Computed values

At the GGA-PBEsol level, BaScAu2 (space group P4/mmm) shows a basal-plane ρλ of 12.36 10⁻¹⁶ Ω m² and a ρ0λ along c of 10.28 10⁻¹⁶ Ω m².
According to r²SCAN, Cs2LaBiS4 (space group P2/m) has a volume per atom of 32 Å^3/atom.
According to revM06, trigonal GaAl3AsSb3 (space group P3m1) (+2.4% uniaxial strain along [0001]) has a calculated Eg of 1.6 eV.
According to AM05, tetragonal BaO2 (space group I4/mmm) (-1.5% biaxial strain in the (110) plane) has a calculated minimum vertical band gap of 2.021 eV.